Simulation summary

Compound	Space group	System	Theory	Remark	Result
Co-Al compound CoAl5	P2/m	(001) surface, 19.4-Å-thick slab	r2SCAN meta-GGA	-	average DOS within approximately ±0.2 eV of the Fermi level 0.458 states/eV per atom
rocksalt TiN	Fm-3m	-	DFT-LDA	-	average DOS within approximately ±0.2 eV of the Fermi level 0.418 states/eV per atom; average v_F 7.131 10⁵ m/s
TaSi2	-	(001) film, about 9 Å thick, with Hf for the outermost Ta	revPBE	-	average DOS within approximately ±0.2 eV of the Fermi level 0.516 states/eV per atom
2H-TaS2	-	2D form, layer number N = 1	DFT (PBE)	-	average DOS within approximately ±0.2 eV of the Fermi level 0.737 states/eV per atom
CoNiAl2	I4/mmm	(100) surface, 10.1 Å film	DFT (PBE)	-	average DOS within approximately ±0.2 eV of the Fermi level 0.629 states/eV per atom; spin polarisation near the Fermi level 0.15 %; largest local magnetic moment (spin contribution) 0.061 μ_B
Ta2MoCN2	Amm2	(010) surface, 13.6 Å film	DFT (PBEsol)	-	average DOS within approximately ±0.2 eV of the Fermi level 0.492 states/eV per atom
rhodium silicide Rh3Si2	-	(0001)-oriented film, thickness ≈ 10 Å, Pt substituted for the outermost Rh	DFT (PBE)	-	average DOS within approximately ±0.2 eV of the Fermi level 0.275 states/eV per atom
Ag-Pd-Sn compound Ag2PdSn	Pmmn	(100) surface, 9.4-Å-thick slab	DFT-LDA	-	average DOS within approximately ±0.2 eV of the Fermi level 0.387 states/eV per atom
TaMn2Al	Fm-3m	-	DFT (PBEsol)	-	average DOS within approximately ±0.2 eV of the Fermi level 0.767 states/eV per atom; average v_F 2.295 10⁵ m/s; spin polarisation near the Fermi level -93.42 %; largest local magnetic moment (spin contribution) 1.121 μ_B
rutile VO2(100)	P4_2/mnm	9.2-Å-thick slab	DFT (PBE)	-	average DOS within approximately ±0.2 eV of the Fermi level 0.409 states/eV per atom; spin polarisation near the Fermi level 97.98 %; largest local magnetic moment (spin contribution) 1.002 μ_B
Ru2PSb(100)	Pmn2_1	7.9-Å-thick slab	r2SCAN meta-GGA	-	average DOS within approximately ±0.2 eV of the Fermi level 0.708 states/eV per atom
B2 AlCo(110)	Pm-3m	14.1-Å-thick slab	DFT (PBE)	-	average DOS within approximately ±0.2 eV of the Fermi level 0.514 states/eV per atom
hcp Re	P63/mmc	(11-20) surface, 12.4 Å film	r2SCAN meta-GGA	-	average DOS within approximately ±0.2 eV of the Fermi level 0.795 states/eV per atom
VLi2O2F	-	(100)-oriented film, thickness t ≈ 9 Å (ordered-cell indices), Mn substitution at the outermost V sites	DFT-LDA	-	average DOS within approximately ±0.2 eV of the Fermi level 0.313 states/eV per atom; spin polarisation near the Fermi level -2.42 %; largest local magnetic moment (spin contribution) 3.270 μ_B
D022 NbAl3	I4/mmm	(100) surface, 7.6 Å film	DFT (PBE)	-	average DOS within approximately ±0.2 eV of the Fermi level 0.597 states/eV per atom
bcc In(110)	-	10.8-Å-thick slab	RPBE	doubtful	average DOS within approximately ±0.2 eV of the Fermi level 0.487 states/eV per atom
HfSeTe	P3m1	2D form, layer number N = 1	rSCAN	-	average DOS within approximately ±0.2 eV of the Fermi level 0.138 states/eV per atom
Pt-Hg compound Pt3Hg	Pm-3m	-	optB88-vdW	-	average DOS within approximately ±0.2 eV of the Fermi level 1.012 states/eV per atom; average v_F 3.774 10⁵ m/s
Ba-Sr-Ca compound BaSrCa8	P4/m	(110) surface, 12.4-Å-thick slab	DFT-LDA	-	average DOS within approximately ±0.2 eV of the Fermi level 1.119 states/eV per atom
WC-type NbN	-	-	PBE+rVV10L	-	average DOS within approximately ±0.2 eV of the Fermi level 0.116 states/eV per atom
B27 TiSi(100)	-	12.9-Å-thick slab	DFT (PBE)	-	average DOS within approximately ±0.2 eV of the Fermi level 0.534 states/eV per atom
Co-Fe compound CoFe	Cmmm	(010) surface, 4.0-Å-thick slab	DFT (PBEsol)	doubtful	average DOS within approximately ±0.2 eV of the Fermi level 0.787 states/eV per atom
nickel zinc selenide NiZnSe2	R-3m	(11-20) surface, 5.4-Å-thick slab	r2SCAN meta-GGA	-	average DOS within approximately ±0.2 eV of the Fermi level 0.653 states/eV per atom
Ag2CuAl	P3m1	(11-20) surface, 8.5 Å film	DFT (PBE)	doubtful	average DOS within approximately ±0.2 eV of the Fermi level 0.241 states/eV per atom